Computed values

r²SCAN+U predicts that MnFeF₆ (space group P3̄) has a formation energy of -2.69 eV/atom.
DFT-PBE gives Nb4Ni6Sn5 (space group I-4) a formation energy of -0.23 eV/atom.
DFT-PBE predicts that Eu₂SnSb₂H₂ (space group P4̄m2) has a formation energy of -0.53 eV/atom.
DFT (LDA) predicts that Y₆CoBi₂ (space group P6̄2m) has a formation energy of -0.55 eV/atom.
DFT-r2SCAN predicts that strontium hexaborate (space group P1) has a formation energy of -2.65 eV/atom.
DFT-r2SCAN gives CuGeF7 (space group Imma) a formation energy of -2.15 eV/atom.
DFT-HSE06 predicts that BaSmMn₂O₅ (space group P4/mmm) has a formation energy of -2.60 eV/atom.
HSEsol gives LiAlSiS₄ (space group I4̄) a formation energy of -1.12 eV/atom.
r²SCAN+rVV10 predicts that KCoCl₃ (space group P4/mmm) has a formation energy of -1.50 eV/atom.
DFT-PBE gives trimanganese silicide (space group Fm3̄m) a formation energy of -0.30 eV/atom. As measured, Mn3Si (Fm-3m) has a formation enthalpy of -137 kJ/mol (298 K).
DFT-r2SCAN gives ScAlN2 (space group R-3m) a formation energy of -1.73 eV/atom.
DFT-r2SCAN predicts that Na2LiAlP2 (space group P-4m2) has a formation energy of -0.74 eV/atom.
r²SCANh predicts that Sr₂AuTaO₆ (space group I4/m) has a formation energy of -2.45 eV/atom.
DFT-r2SCAN gives ZnTiN2 (space group Pmc21) a formation energy of -1.06 eV/atom.
r²SCAN+rVV10 predicts that Tl2Bi2SnS6 (space group P-31m) has a formation energy of -0.45 eV/atom.
DFT-PBE predicts that CsZr₂Cl₉ (space group P6̄m2) has a formation energy of -1.94 eV/atom.
r²SCAN+rVV10 gives Cs₅V₂As₄ (space group I222) a formation energy of -0.59 eV/atom.
DFT-r2SCAN gives TaMnFe (space group Imma) a formation energy of -0.09 eV/atom.
DFT-r2SCAN predicts that LuMg₃ (space group R3̄m) has a formation energy of -0.02 eV/atom.
DFT-r2SCAN gives FeBeB (space group P-62m) a formation energy of -0.25 eV/atom.
DFT-r2SCAN predicts that LuPb₃ (space group I4/mmm) has a formation energy of -0.22 eV/atom.
DFT-r2SCAN gives BaAgSb₂ (space group I4/mmm) a formation energy of -0.61 eV/atom.
HSE06+D3 gives Hg4CdO5 (space group C2) a formation energy of -0.38 eV/atom.
r²SCAN+rVV10 predicts that Na₂Sn₂Te₃ (space group I2₁3) has a formation energy of -0.58 eV/atom.